Calculated properties

the gas-phase ion-pair formation e⁻ + N2H → N2⁺ + H⁻ + e⁻, parent molecule: diazenyl radical; PBE0-D3(BJ)//ωB97X-D3(BJ) (remark: not checked against measurements; the neutral has a lower form); thermochemical onset at 0 K: 15.05 eV
the gas-phase dissociative electron attachment e⁻ + GeCl2(NH2)2 → GeCl2(NH2) + NH2⁻; B2GP-PLYP-D3(BJ)//ωB97X-D3(BJ) (remark: not checked against measurements); thermochemical onset at 0 K: 2.97 eV